Experimentally, CaC2 (I4/mmm) has a formation enthalpy of -62.76 kJ/mol, or -0.21682 eV/atom (298 K). When CaC2 (space group I4/mmm) is calculated with vdW-DF2, the formation energy per atom is -0.35 eV/atom. Experimentally, BeS (F-43m) has a formation enthalpy of -56 kcal/mol (zincblende, 298.15 K, solution calorimetry). When zinc-blende BeS (space group F-43m) is calculated with HSE06+D3, the formation energy per atom is -1.22 eV/atom.